Simulation summary

Within OFR2, AuCuIn4 (P4/mmm) (remark: doubtful: it includes the strain energy of another functional's geometry) is found to have an E_form of -0.18 eV atom⁻¹.
Within GGA-PBEsol, Rb2CAs2 (C2/m) is found to have an E_form of 0.07 eV atom⁻¹.
Within RPA@PBEsol, MnCoTe (F-43m) (remark: doubtful: it includes the strain energy of another functional's geometry) is found to have an E_form of -0.13 eV atom⁻¹.
Cu2Si2Zr (I4/mmm) was studied in DFT-LDA (remark: doubtful: it includes the strain energy of another functional's geometry), where its E_form equals -0.54 eV atom⁻¹.
Within SevenNet-0 (machine-learned potential), AlCaMg (Imma) is found to have an E_form of -0.21 eV atom⁻¹.
Within GGA-PBEsol, AlPd3 (P4/mbm) is found to have an E_form of -0.65 eV atom⁻¹.
HfSi2Ta2Zr (I4mm) was studied in r²SCAN, where its E_form equals -0.73 eV atom⁻¹.
AuMgZnZr (F-43m) was studied in RPA@r²SCAN, where its E_form equals -0.41 eV atom⁻¹.